Hg2ZnCdSe3Te (space group Cm, no. 8)
functional: DFT (r2SCAN)
mean nearest-neighbour (NN) distance of zinc for a coordination number of 4: 2.553 Å
mean nearest-neighbour (NN) distance of mercury for a coordination number of 4: 2.705 Å

Pb2Co (space group I4/mcm, no. 140), same cell size and shape as CoSn2
functional: hybrid DFT (HSE06)
lowest Γ-point phonon frequency excluding acoustic modes (imaginary reported as negative): 88.81 cm⁻¹